Q: What does hybrid DFT (HSE06) give for hexagonal KIBr$_2$ (#194)?
A: The calculated E$_g$^dir is 2.933 eV, the hole conductivity effective mass (directional harmonic mean) is 2.037 m₀, the G$_{VRH}$ is 1.20 GPa, the Young's modulus E in the Hill approximation is 3.44 GPa, the elastic stiffness coefficient c$_{11}$ is 8.35 GPa and the elastic stiffness coefficient c$_{12}$ is 5.14 GPa.

Task: estimate the HSEsol result for rhombohedral Ge$_2$C$_3$ (#160).
Answer: calculated E$_g$^dir 0.722 eV

Task: estimate the r2SCAN+rVV10 result for trigonal LiTlZrF6 (P312) (in the unit cell of LiTlTiF6).
Answer: calculated E$_g$^dir 5.588 eV

Task: estimate the DD-RSH-CAM result for calcite-type ZnCO$_3$ (under 1.5 GPa).
Answer: calculated E$_g$^dir 9.328 eV

Q: What does hybrid DFT (HSE06) give for CuCNO (P63mc)?
A: The calculated E$_g$^dir is 3.334 eV.

Task: estimate the HSE12s+SOC result for orthorhombic Zn$_2$HfO$_4$ (#74).
Answer: calculated E$_g$^dir 4.777 eV

Q: What does TASK give for monoclinic AlBN$_2$ (#7) (uniaxial strain ε = +1.5% along [001])?
A: The calculated E$_g$^dir is 4.480 eV.

Q: What does DFT-PBEsol give for cubic NaLi$_2$Sb (#225)?
A: The calculated E$_g$^dir is 1.720 eV.